LaY5Sb6 (space group C2/m) by GGA-PBEsol -> E_form -1.21 eV/atom
Ti4InBiN2 (space group P-6m2) by HSE (remark: doubtful: it includes the strain energy of another functional's geometry) -> E_form -1.01 eV/atom
InNbO4 (space group I41/a) by RPA@r2SCAN -> E_form -2.36 eV/atom
GaAl3P2As2 (space group Amm2) by PET-OMat-S (machine-learned potential) -> E_form -0.50 eV/atom
BiSbSSe2 (space group Cm) by rev-vdW-DF2 -> E_form -0.35 eV/atom
CuAsSe2 (space group Pnma), nanosheet, 1-layer by optB86b-vdW (remark: doubtful: it includes the strain energy of another functional's geometry) -> E_form 0.04 eV/atom
HfZrI4Cl2 (space group C2) by TM (remark: doubtful: it includes the strain energy of another functional's geometry) -> E_form -1.40 eV/atom
ZrCrB (space group P4/nmm) by rev-vdW-DF2 (remark: doubtful: it includes the strain energy of another functional's geometry) -> E_form -0.47 eV/atom
Nb5MoPt2 (space group P-4m2) by GAM (remark: doubtful: it includes the strain energy of another functional's geometry) -> E_form -0.24 eV/atom
Hf4SnSe9Te (space group Cm) by optPBE-vdW (remark: doubtful: it includes the strain energy of another functional's geometry) -> E_form -1.08 eV/atom
In3Ag5 (space group Amm2) by r²SCAN -> E_form -0.04 eV/atom
LaY5Bi6 (space group C2/m) by r2SCAN+SOC (remark: doubtful: it includes the strain energy of another functional's geometry) -> E_form -1.15 eV/atom